Computed values

| Compound | Space group | Case | Method | Remark | Result |
|---|---|---|---|---|---|
| amorphous In-Zn oxide (In:Zn = 5:1) | - | Zn atom (bonded to 4 O at 1.91 to 2.15 Å), defect-free, quenched sample 6 | r2SCAN | such values missed their lab check; a learned potential made the glass | quadrupole coupling C_Q of ⁶⁷Zn 21.3 MHz; field-gradient asymmetry η 0.48 |
| polar orthorhombic (Pca21) HfO₂ with Nd on 6.25% of the cation sites and compensating vacancies on 1.56% of the O sites | - | on a (111) polar-phase template at 0% epitaxial strain, in its own energetically favored orientation, one Hf₃₀Nd₂O₆₃ quasirandom configuration | HSE06 on r2SCAN+rVV10 geometries | not checked against measurements | energy relative to the polar Pca21 film 0.0 meV per formula unit |
| wurtzite AlN | P6₃mc, hexagonal | Al_{N} center, net spin moment: 0 μB for charge +4, 1 μB for charge +3 | HSE06 | the same atoms are lower as another defect; one charge is never the lowest (negative U); an unsure charge correction; one vibration describes it poorly; from an extrapolated curve; such barriers missed their lab check, and real ones can be far lower | classical capture barrier from the configuration-coordinate curves (electron capture at charge +4) 2.42 eV |
| vitreous La₂Hf₂O₇ | - | reaction La-O + HF → La-F + H-O of one molecule with one La-O bond, at a representative 2.58 Å La–O bond, with the attacked La coordinated by 9 O, and the leaving O by 2 Hf and 2 La at 92°, 98° and 140° to that bond | rev-vdW-DF2 on r2SCAN+rVV10 geometries | the same calculation in r2SCAN+rVV10 missed its lab check on reaction energies; a learned potential made the glass; other bonds change too; the search is unsure in glasses with a metal; the molecule falls apart with no barrier; the attacked bond doesn't fully break | reaction energy (from the free gas and the empty glass, negative if favourable) -0.58 eV |
| OH-terminated anatase TiO₂(001) (4.7 terminal OH nm⁻²) | - | Cl atom (bonded to Si; one of 2 alike) of intact adsorbed SiCl4, θ = 0.78 nm⁻² | r2SCAN ΔSCF on r2SCAN+rVV10 geometries | not checked against measurements; the real surface's full reconstruction is left out | core-level Cl 2p3/2 binding-energy shift (relative to Cl bonded to Si in gaseous SiCl4) -1.66 eV; initial-state part of the Cl 2p3/2 shift (relative to Cl bonded to Si in gaseous SiCl4) -0.41 eV; final-state (screening) part of the Cl 2p3/2 shift (relative to Cl bonded to Si in gaseous SiCl4) -1.25 eV |
| clean GaN(101̄0) slab | - | F atom (bonded to W, and to Ga of the surface; F-W 2.07 Å, F-surface Ga 1.98 Å) of intact adsorbed WF6, θ = 1.01 nm⁻² | HSE06 ΔSCF on r2SCAN+rVV10 geometries | not checked against measurements; partly dissociated, with a bond stretched by over 18% | core-level F 1s binding-energy shift (relative to F bonded to W in gaseous WF6) -2.95 eV |
| the reaction Cu(acac)2* + H* → Cu(acac)* + Hacac* on Al-terminated θ-CuAl2(001) | - | Hacac: acetylacetone (enol), acac: acetylacetonate | harmonic transition-state theory on optB88-vdW//rev-vdW-DF2 | the same calculation in rev-vdW-DF2 missed its lab check on barriers; the surface itself rearranges | log10 of the forward rate constant in s⁻¹ (200 °C, per site at unit coverages) -12.0; log10 of the forward rate constant in s⁻¹ (300 °C, per site at unit coverages) -7.5; log10 of the forward rate constant in s⁻¹ (400 °C, per site at unit coverages) -4.3 |
| AlI3 adsorbed on Al/Ni-terminated NiAl(110) precovered with 2.4 acac per nm² | - | 1.64 nm² cell, acac: acetylacetonate | optB88-vdW//rev-vdW-DF2 | the same calculation in rev-vdW-DF2 missed its lab check on clean surfaces; it may split as it lands; the clean surface's cell may differ in width | change in adsorption energy from the clean surface (positive if weaker) 0.46 eV |
| monoclinic HfO2(001) on amorphous SiO2 | - | O vacancy (charge 0; 5.9 Å into the monoclinic HfO2 from the interface; nearest its centre are Hf at 2.0 Å, Hf at 2.0 Å and Hf at 2.1 Å) in a stack | PBEsol on HSE06 geometries | atoms' shifts narrowly missed their lab check; one small model of the interface | initial-state Hf 4f binding-energy shift caused by the defect (one atom 3.7 Å from the defect's centre) 0.03 eV |
| clean (111) surface of aluminum | - | F atom (bonded to Al of the surface; one of 3 alike) of reacted SF6 (split into F3S (with no bond to the surface) and 3 × F (on Al)), θ = 0.91 nm⁻² | r2SCAN ΔSCF on r2SCAN+rVV10 geometries | its lab check passed, but had no case like this; other products may be lower | core-level F 1s binding energy (from the Fermi level, calibrated to one measured line) 683.87 eV |
| Ga-Zn-O in the amorphous phase (Ga:Zn at. ratio 1:1) | - | Ga atom (bonded to 4 O; 3.54 Å from the defect) at interstitial H (charge -1; as H on metal; nearest metals Zn at 1.7 Å, Zn at 1.7 Å, Ga at 2.6 Å, Ga at 3.0 Å and Zn at 3.4 Å) | r2SCAN | such values missed their lab check; a learned potential made the glass; the structure isn't a minimum in HSE06; usually not the lowest form at this charge | quadrupole coupling C_Q of ⁷¹Ga 16.5 MHz; field-gradient asymmetry η 0.62 |
| diamond cubic Si | - | Au_{Si}-Cᵢ, net spin moment: 1 μB for charge 0, 0 μB for charge -1 | DD-r2SCAN | the spin is unsure; the same atoms are lower as another defect; may be a broken-symmetry spin state; such values missed their lab check | vertical emission energy if radiative (electron capture at charge 0) 0.51 eV; vertical photoionization energy (electron release from charge -1) 0.67 eV; vertical emission energy if radiative (hole capture at charge -1) 0.47 eV; vertical photoionization energy (hole release from charge 0) 0.64 eV |
| low quartz (SiO₂) | - | B_{Si}-S_{O}, charge +2, spin 1/2, about C1 symmetry, nucleus: O with 1 S at 1.58 Å and 1 Si at 1.74 Å, 1.58 Å from the atom with the most spin | r2SCAN on HSE06 geometries | - | quadrupole coupling eQVzz/h of ¹⁷O -9.60 MHz; net spin on the atom (in its Voronoi cell) 0.187 electrons |
| Ga-Zn-O in the amorphous phase (Ga:Zn at. ratio 1:2) | - | O atom (of a hydroxyl; neighbours Zn at 2.05 Å (which has 4 O), Ga at 2.19 Å (5 O), Zn at 2.19 Å (5 O); H at 0.968 Å; 0.97 Å from the defect) at interstitial H (charge -1; as a hydroxyl; nearest metals Zn at 2.5 Å, Zn at 2.6 Å, Ga at 2.7 Å, Zn at 2.7 Å and Ga at 2.7 Å) | HSE06 ΔSCF on r2SCAN geometries | a learned potential made the glass; metals trap two of the electrons, and in HSE06 such forms are almost never as stable as charge +1; includes a lasting rearrangement of the glass; without the cell's charged background, about 0.2 eV higher per unit of positive charge | core-level O 1s binding-energy shift (relative to its element's mean in the defect-free film) 1.36 eV |
| gas-phase abstraction pathway from B(CH₃)₃ + F to B(CH₂)(CH₃)₂ + HF | - | - | ωB97X-D3(BJ) | - | reaction entropy at 298 K and 1 bar 23.1 J/(mol K); zero-point contribution to the reaction enthalpy -7.8 kJ/mol |
| (0001) face of beta-Si₃N₄ bearing 6.0 fluorine atoms and 6.0 NH per square nanometer | - | ligand transfer F* + AlCl(CH3)2 → CH3* + AlFCl(CH3), which hands CH3 to a top Si atom (originally bonded to 3 N and 1 F), 1.50 nm² surface cell | r2SCAN+rVV10 | - | Bader charge of the reacting Si atom at the transition state 3.15 e; Bader charge of the reacting F atom at the transition state -0.93 e; Bader charge of the reacting Al atom at the transition state 2.46 e; Bader charge of the reacting C atom at the transition state -0.81 e |
| Mg/Hf co-substituted wurtzite AlN with cation-site fractions of 16.7% Mg and 16.7% Hf | - | (0001) film, -1% biaxial strain, one Al₃₂Mg₈Hf₈N₄₈ SQS, lowest-barrier unconstrained switching path found, 48 f.u. | r2SCAN+rVV10 | - | volume per cation site (at the transition state) 23.08 Å³; c/a ratio (at the transition state) 1.621; computed band gap (at the transition state) 2.65 eV |
| O-deficient site (V_O) with 2 H added, close to the a-HfO₂/a-Al₂O₃ interface | - | at a depth of 0.1 Å in amorphous Al₂O₃ from interface 1 | HISS | one site in one model; not checked against measurements | binding energy (positive if bound) relative to 2 free H atoms (charge 0 before and after) 6.20 eV; binding energy (positive if bound) relative to 2 free H atoms (Fermi level at the CBM of amorphous HfO2) 5.26 eV |
| RuSi | Pm3̄m, cubic | vacancy-mediated migration of aluminum, occupying the Ru lattice site, associated with a missing Ru atom | r2SCAN | not checked against measurements; may not be converged with the cell's size | solute-vacancy binding energy (positive if they attract) 0.25 eV |
| single Rh interstitial in bond-switching amorphous SiO₂ of ordinary density | - | charge state +1, EF at midgap, averaged over the lowest-energy site of each cell | r2SCAN | not checked against measurements; the glass is a bond-switching model | solution energy (against bulk Rh) 3.61 eV; solution energy (against a free Rh atom) -1.79 eV |
| baddeleyite (ZrO₂) | - | Tc_{Zr} center, net spin moment: 2 μB for charge +1, 3 μB for charge 0 | r2SCAN + one-dimensional multiphonon theory with HSE06 coupling | the host also self-traps holes; from an extrapolated curve; depends on where the coupling is taken; such values missed their lab check badly, and real capture can be far faster | direct multiphonon capture cross-section at 300 K (hole capture at charge 0) 9.1e-16 cm² |
| gaseous Mo(OMe)3 | - | name: trimethoxomolybdenum | G0W0@ωB97X-D3(BJ)//ωB97X-D3(BJ) | not checked against measurements | binding energy of occupied level 13 (counted from the highest, with levels of like energy grouped) 30.1 eV |
| CF₄ on an initially clean (110) surface of InP | - | non-dissociative adsorption, θ = 0.68 nm⁻² | r2SCAN+rVV10 | - | shortest nonbonded distance from adsorbate F to surface In 2.84 Å; largest change in C-F bond length on adsorption 0.018 Å |
| W2C | P-31m | dissolved Rh, rich limits set by the pure elements or spontaneous vacancies, ignoring other compounds | optB86b-vdW on r2SCAN geometries | the same calculation in r2SCAN missed its lab check | equilibrium activation energy of diffusion by W vacancies, from its most stable site (W-rich) 4.27 eV; equilibrium activation energy of diffusion by W vacancies, from its most stable site (C-rich) 4.19 eV |